{"formula": "the gas-phase abstraction ScCp2Cl + GeH3 → ScCp2 + GeH3Cl", "xc": "collision-limit rate theory on ωB97M-V//ωB97X-D3(BJ)", "remark": "not checked against measurements; no saddle was found, and the real rate may be far lower", "log10 of an upper limit on the reaction probability per collision at 100 °C in the high-pressure limit": -10.0, "log10 of an upper limit on the reaction probability per collision at 200 °C in the high-pressure limit": -7.9, "log10 of an upper limit on the reaction probability per collision at 300 °C in the high-pressure limit": -6.6, "log10 of an upper limit on the reaction probability per collision at 400 °C in the high-pressure limit": -5.7}
{"formula": "gas-phase ligand exchange Ni(CH2CHCH2)Cp + Al(N(CH3)2)3 → Ni(N(CH3)2)Cp + Al(CH2CHCH2)(N(CH3)2)2", "xc": "collision-limit rate theory on ωB97M-V//ωB97X-D3(BJ)", "remark": "not checked against measurements; no saddle was found, and the real rate may be far lower; one step's saddle wasn't found in DFT; needs a change of spin, so may be far slower", "log10 of an upper bound on the reaction probability per collision (100 °C, singlet path, high-pressure limit)": -13.4, "log10 of an upper bound on the reaction probability per collision (200 °C, singlet path, high-pressure limit)": -10.1, "log10 of an upper bound on the reaction probability per collision (300 °C, singlet path, high-pressure limit)": -7.9, "log10 of an upper bound on the reaction probability per collision (400 °C, singlet path, high-pressure limit)": -6.4}